{"compound": "TaGe", "space_group": "P63/mmc", "method": "MS2", "near-Fermi-level density of states (DOS, window half-width ≈ 0.2 eV) [states/eV per atom]": 0.477}
{"compound": "CuIn2Al3O8", "space_group": "Cm", "method": "MACE-MPA-0 (machine-learned potential)", "remark": "without LO-TO splitting", "highest phonon wavenumber at q = 0 (without LO–TO splitting) [cm-1]": 710}
{"compound": "ScGaAl6N8", "space_group": "C2/m", "system": "+0.75% biaxial strain in the (100) plane", "method": "PET-OMat-S (machine-learned potential)", "total energy per atom referenced to zero strain [meV per atom]": 1.275, "mean biaxial stress (tension positive) [GPa]": 2.887}
{"compound": "SnO2", "space_group": "P3121", "method": "HSEsol", "calculated energy band gap [eV]": 3.33, "lab value": "SnO2 (phase not stated): band gap = 3.6 eV (bulk, approximate)"}
{"compound": "ZnIn2", "space_group": "I4/mcm", "method": "PET-OMAD-S (machine-learned potential)", "formation energy [eV/atom]": 0.03}
{"compound": "ScSbSe2Te", "space_group": "R3m", "system": "+1.5% uniaxial strain along [1-100]", "method": "PBE+D3(BJ)", "avg. transverse strain εT [%]": -0.413}
{"compound": "SnSi3O8", "space_group": "C2", "method": "SevenNet-0 (machine-learned potential)", "V/N [Å³ per atom]": 16.5}
{"compound": "Zr2WTiSe8", "system": "sheet", "method": "DFT-HSE06", "remark": "doubtful: this k-mesh is coarse for a metal", "vacuum work function [eV]": 4.99}
{"compound": "MoN", "space_group": "P63/mmc", "system": "+1% biaxial strain in the (0001) plane", "method": "DFT (LDA)", "lowest optical-branch frequency at the BZ center (negative for an imaginary mode) [cm-1]": 117.0}
{"compound": "In2PAs", "space_group": "P-4m2", "system": "at 4 GPa", "method": "GFN1-xTB (tight binding)", "V/N [Å³ per atom]": 25.7}
{"compound": "InAgCu2", "space_group": "P-3m1", "method": "DFT-PBEsol", "c33 [GPa]": 181.1, "c44 [GPa]": 42.91, "Drude plasma energy ħω_p averaged over directions [eV]": 8.107, "intraband plasma frequency ωp (E ∥ ab) [eV]": 8.259, "c-axis Drude plasma frequency [eV]": 7.793, "orientation-averaged ρλ product [10⁻¹⁶ Ω m²]": 8.421}
{"compound": "TiTaW2", "space_group": "Cmm2", "method": "DFT-r2SCAN", "formation energy [eV/atom]": 0.01}
{"compound": "Mg3Zn5Te8", "space_group": "Pm", "method": "MACE-MPA-0 (machine-learned potential)", "lowest optical-branch frequency at the BZ center (negative for an imaginary mode) [cm-1]": 39.42}
{"compound": "HfSnS2Se2", "space_group": "P2/m", "method": "PBE+D3(BJ)", "minimum first-shell distance around Hf [angstrom]": 2.546, "longest center-to-vertex distance in the Hf coordination polyhedron [angstrom]": 2.721}
{"compound": "Pb2CdSeTe2", "space_group": "I4mm", "method": "DFT (LDA)", "remark": "doubtful: it includes the strain energy of another functional's geometry", "formation energy [eV/atom]": -0.33}
{"compound": "WMo2", "space_group": "Fmmm", "system": "+2% biaxial strain in the (100) plane", "method": "CHGNet 0.3.0 (machine-learned potential)", "V/N [Å³ per atom]": 16.2}